DFT results

[HSE06] hexagonal TaO2F (tantalum dioxide fluoride) in P-6m2, no. 187: calculated band gap = 4.4 eV; vs observed: TaO2F (Pm-3m): optical gap = 4.1 eV (powder, diffuse reflectance)